Q: What does DFT-r2SCAN give for Cr2FeRhN (Pmm2)?
A: The Cr 3d PDOS at EF (states/eV/Cr atom) is 0.69, the Fe 3d PDOS at EF (states/eV/Fe atom) is 0.63, the Rh 4d PDOS at EF (states/eV/Rh atom) is 0.51 and the N 2p PDOS at EF (states/eV/N atom) is 0.11.

Task: estimate the DFT-r2SCAN result for Sr2RhGe2 (C2/m).
Answer: Sr 4d PDOS at EF (states/eV/Sr atom) 0.32, Rh 4d PDOS at EF (states/eV/Rh atom) 0.44, Ge 4s PDOS at EF (states/eV/Ge atom) 0.020 and Ge 4p PDOS at EF (states/eV/Ge atom) 0.37

Q: What does DFT-r2SCAN give for Cu1 In2 La6 (P-62m)?
A: The La 5d PDOS at EF (states/eV/La atom) is 0.89, the La 4f PDOS at EF (states/eV/La atom) is 0.11, the Cu 3d PDOS at EF (states/eV/Cu atom) is 0.070, the In 5s PDOS at EF (states/eV/In atom) is 0.044 and the In 5p PDOS at EF (states/eV/In atom) is 0.59.

Task: estimate the DFT-r2SCAN result for Cu1 Ge3 Pt4 Y2 (P-4m2).
Answer: Y 4d PDOS at EF (states/eV/Y atom) 0.63, Pt 5d PDOS at EF (states/eV/Pt atom) 0.38, Cu 3d PDOS at EF (states/eV/Cu atom) 0.13, Ge 4s PDOS at EF (states/eV/Ge atom) 0.031 and Ge 4p PDOS at EF (states/eV/Ge atom) 0.36

Q: What does DFT-r2SCAN give for Al2 Ti1 Zr1 (P4/mmm)?
A: The Zr 4d PDOS at EF (states/eV/Zr atom) is 0.96, the Ti 3d PDOS at EF (states/eV/Ti atom) is 1.46 and the Al 3p PDOS at EF (states/eV/Al atom) is 0.24.

Q: What does DFT-r2SCAN give for Ga1 Nb2 Ni9 (P4/mmm)?
A: The Nb 4d PDOS at EF (states/eV/Nb atom) is 1.27, the Ni 3d PDOS at EF (states/eV/Ni atom) is 0.44, the Ga 4s PDOS at EF (states/eV/Ga atom) is 0.011 and the Ga 4p PDOS at EF (states/eV/Ga atom) is 0.59.

Task: estimate the DFT-r2SCAN result for La1 Mg2 Rh2 (P4/mbm).
Answer: La 5d PDOS at EF (states/eV/La atom) 0.52, La 4f PDOS at EF (states/eV/La atom) 0.046 and Rh 4d PDOS at EF (states/eV/Rh atom) 0.19

Q: What does DFT-r2SCAN give for Mg1 Ti1 Zn2 (Fm-3m)?
A: The Ti 3d PDOS at EF (states/eV/Ti atom) is 1.20 and the Zn 3d PDOS at EF (states/eV/Zn atom) is 0.011.

Task: estimate the DFT-r2SCAN result for Al3 Ga1 La2 Zn4 (P-4m2).
Answer: La 5d PDOS at EF (states/eV/La atom) 0.61, La 4f PDOS at EF (states/eV/La atom) 0.074, Zn 3d PDOS at EF (states/eV/Zn atom) 0.012, Ga 4s PDOS at EF (states/eV/Ga atom) 0.036, Ga 4p PDOS at EF (states/eV/Ga atom) 0.25 and Al 3p PDOS at EF (states/eV/Al atom) 0.29

Q: What does DFT-r2SCAN give for In1 Pb1 Rh3 S2 (R-3m)?
A: The Rh 4d PDOS at EF (states/eV/Rh atom) is 0.30, the In 5s PDOS at EF (states/eV/In atom) is 0.048, the In 5p PDOS at EF (states/eV/In atom) is 0.14, the Pb 6s PDOS at EF (states/eV/Pb atom) is 0.15, the Pb 6p PDOS at EF (states/eV/Pb atom) is 0.056 and the S 3p PDOS at EF (states/eV/S atom) is 0.12.

Q: What does DFT-r2SCAN give for Ba2 Ga1 In4 Mg3 (P-4m2)?
A: The Ba 5d PDOS at EF (states/eV/Ba atom) is 0.49, the In 5s PDOS at EF (states/eV/In atom) is 0.039, the In 5p PDOS at EF (states/eV/In atom) is 0.51, the Ga 4s PDOS at EF (states/eV/Ga atom) is 0.043 and the Ga 4p PDOS at EF (states/eV/Ga atom) is 0.19.

Task: estimate the DFT-r2SCAN result for Cd1 F12 Na6 (R-3).
Answer: Cd 4d PDOS at EF (states/eV/Cd atom) 0.77 and F 2p PDOS at EF (states/eV/F atom) 0.30

Task: estimate the DFT-r2SCAN result for B2 Ni2 Sc1 (I4/mmm).
Answer: Sc 3d PDOS at EF (states/eV/Sc atom) 0.68, Ni 3d PDOS at EF (states/eV/Ni atom) 0.68 and B 2p PDOS at EF (states/eV/B atom) 0.39

Task: estimate the DFT-r2SCAN result for Ag1 Cu2 Zn8 (C2/m).
Answer: Cu 3d PDOS at EF (states/eV/Cu atom) 0.054, Ag 4d PDOS at EF (states/eV/Ag atom) 0.025 and Zn 3d PDOS at EF (states/eV/Zn atom) 0.004

Q: What does r2SCAN+rVV10 give for Y4AlTeSe2 (P2/m)?
A: The Y 4d PDOS at EF (states/eV/Y atom) is 0.57, the Al 3p PDOS at EF (states/eV/Al atom) is 0.36, the Te 5s PDOS at EF (states/eV/Te atom) is 0.005, the Te 5p PDOS at EF (states/eV/Te atom) is 0.079 and the Se 4p PDOS at EF (states/eV/Se atom) is 0.065.

Task: estimate the DFT-r2SCAN result for Al5 La2 Ni4 (Fmmm).
Answer: La 5d PDOS at EF (states/eV/La atom) 0.54, La 4f PDOS at EF (states/eV/La atom) 0.067, Ni 3d PDOS at EF (states/eV/Ni atom) 0.42 and Al 3p PDOS at EF (states/eV/Al atom) 0.35

Q: What does r2SCAN+rVV10 give for Mn1 Ta1 Te2 (Cmce)?
A: The Mn 3d PDOS at EF (states/eV/Mn atom) is 0.31, the Ta 5d PDOS at EF (states/eV/Ta atom) is 0.59, the Te 5s PDOS at EF (states/eV/Te atom) is 0.005 and the Te 5p PDOS at EF (states/eV/Te atom) is 0.13.

Task: estimate the DFT-r2SCAN result for Cr1 Ga1 Nb1 (Amm2).
Answer: Nb 4d PDOS at EF (states/eV/Nb atom) 0.85, Cr 3d PDOS at EF (states/eV/Cr atom) 0.82, Ga 4s PDOS at EF (states/eV/Ga atom) 0.024 and Ga 4p PDOS at EF (states/eV/Ga atom) 0.13

Q: What does DFT-r2SCAN give for Ho1 Mn2 (Fd-3m)?
A: The Ho 5d PDOS at EF (states/eV/Ho atom) is 0.60 and the Mn 3d PDOS at EF (states/eV/Mn atom) is 0.46.

Q: What does DFT-r2SCAN give for Ag1 Ba2 Si3 (Fmmm)?
A: The Ba 5d PDOS at EF (states/eV/Ba atom) is 0.26, the Ag 4d PDOS at EF (states/eV/Ag atom) is 0.012 and the Si 3p PDOS at EF (states/eV/Si atom) is 0.12.

Q: What does DFT-r2SCAN give for Ti2NiGa2 (P4/mbm)?
A: The Ti 3d PDOS at EF (states/eV/Ti atom) is 0.82, the Ni 3d PDOS at EF (states/eV/Ni atom) is 0.36, the Ga 4s PDOS at EF (states/eV/Ga atom) is 0.017 and the Ga 4p PDOS at EF (states/eV/Ga atom) is 0.12.

Task: estimate the DFT-r2SCAN result for Mo4 Rh1 Ta5 (P4/mmm).
Answer: Ta 5d PDOS at EF (states/eV/Ta atom) 0.33, Mo 4d PDOS at EF (states/eV/Mo atom) 0.55 and Rh 4d PDOS at EF (states/eV/Rh atom) 0.52

Q: What does DFT-r2SCAN give for Bi1 In6 Mg1 (C2/m)?
A: The In 5s PDOS at EF (states/eV/In atom) is 0.097, the In 5p PDOS at EF (states/eV/In atom) is 0.31, the Bi 6s PDOS at EF (states/eV/Bi atom) is 0.044 and the Bi 6p PDOS at EF (states/eV/Bi atom) is 0.38.

Task: estimate the DFT-r2SCAN result for Ag2 Mg3 Sc4 (C2/m).
Answer: Sc 3d PDOS at EF (states/eV/Sc atom) 1.09 and Ag 4d PDOS at EF (states/eV/Ag atom) 0.044